First-principles data

Ni₂YGeP (space group I4mm) (with the lattice vectors of YRu₂GeP) was studied in HSE12s, where its computed band gap equals 0.00 eV.
Within r2SCAN, Co₃VS₄ (space group P4̄3m) is found to have a mass density of 4.459 g cm⁻³, a mean nearest-neighbour (NN) spacing of 2.200 Å, a unit-cell edge length a of 5.099 Å and an avg. NN distance at the S site (4 neighbors) of 2.203 Å.
AlNiCoNb (space group F4̄3m) (pressurized to 3 GPa) was studied in HSE06, where its net magnetic moment μ equals 0.62 μ_B/atom.
In₃LiBa (space group I4̄m2) was studied in r2SCAN, where its c33 equals 64.47 GPa, its c44 equals 26.55 GPa, its isotropic Poisson ratio (VRH) equals 0.216, its polycrystalline longitudinal elastic wave velocity vl equals 3.487 km s⁻¹, its vt (polycrystal) equals 2.099 km s⁻¹ and its Debye temperature from elastic wave velocities equals 225.1 K.
VGaF6 (space group R-3) was studied in WC, where its largest single-site spin moment (m_max) equals 1.826 Bohr magnetons.
Within PBEsol, CsGaPH (space group P3m1) is found to have a frequency of the lowest Γ-point optical mode (negative values denote imaginary frequencies) of 72.49 cm⁻¹, a relative permittivity εr (electronic contribution, averaged over directions) of 7.270 and a directionally averaged long-wavelength refractive index of 2.696.
Within PET-OMat-S (machine-learned potential), BaSrPdAg (space group Amm2) is found to have a formation energy per atom of -0.43 eV/atom.
Within SevenNet-l3i5 (machine-learned potential), Ga₄NP₂Sb (space group P4̄m2) is found to have a frequency of the lowest Γ-point optical mode (negative values denote imaginary frequencies) of 53.88 cm⁻¹.
Pt₂MoZr₃ (space group P4/mmm) was studied in PBEsol+DMFT, where its largest long-lived d-shell local moment in the paramagnetic state equals 0.087 Bohr magnetons, its max. d-shell μ_inst equals 1.708 Bohr magnetons and its m*/m_band equals 1.031.
Within PBEsol, Sn₂Cu₂Ca (space group C2/m) (under uniaxial strain of -0.5% in the [001] direction) is found to have a frequency of the lowest Γ-point optical mode (negative values denote imaginary frequencies) of 97.06 cm⁻¹.
Mg₂Cd₂STe₃ (space group Amm2) was studied in r2SCAN, where its relative permittivity εr (electronic contribution, averaged over directions) equals 5.787 and its directionally averaged long-wavelength refractive index equals 2.406.
Hg₈Ca₃Sr (space group Cm) was studied in r2SCAN (remark: doubtful), where its formation energy per atom equals -0.53 eV/atom.